Computed values

With r2SCAN meta-GGA, we obtain for Y2HgTe in Cmcm a shear modulus of 34 GPa and an E-modulus of 88 GPa.

Calculations on the (001) surface of GdFe2Ge2 in I4/mmm with r2SCAN meta-GGA yield a surface energy γ of 1.62 J/m².

Calculations on Hf2NbMn3 in Amm2 with r2SCAN meta-GGA (remark: the magnetic order is undecided) yield a maximum local magnetic moment of 3.25 μ_B, a net magnetization of 0.00 T and a Fermi-level spin polarization magnitude of 0.00 %.

Calculations on NaCl-type BaTe (temperature: 300, mass of: Te, mass: 209.0) with Boltzmann equation in r2SCAN, with Te's mass set to 209 yield a share of κ_lat due to interband phonon tunnelling at 300 K (r2SCAN, Boltzmann equation, mass substitution on one element) of 1.00 %, a 4-phonon to total scattering rate ratio τ_4ph⁻¹/τ_tot⁻¹ for heat-carrying modes with one element's mass rescaled (phonon BTE, r2SCAN, 300 K) of 18.0 %, a phonon MFP at 50% κL accumulation at 300 K from the r2SCAN BTE with the atomic mass of one element modified of 33.8 nm, a κph,a (300 K, r2SCAN BTE, modified mass for one atomic species) of 6.15 W/mK, a b-direction κph at 300 K from the Peierls–Boltzmann equation at the r²SCAN level, with one element assigned a different atomic mass of 6.15 W/mK and a lattice thermal conductivity along the c axis at 300 K (BTE, r2SCAN, one element's mass modified) of 6.15 W/mK.